Q: What does DFT-LDA give for Mg$_4$Cd$_2$Y$_3$Ag$_3$ (Imm2, #44) (remark: doubtful: it includes the strain energy of another functional's geometry)?
A: The excess enthalpy over a mechanical mixture of F$\bar{4}$3m Mg$_2$YAg and F$\bar{4}$3m Cd$_2$YAg is 3.341 meV per atom.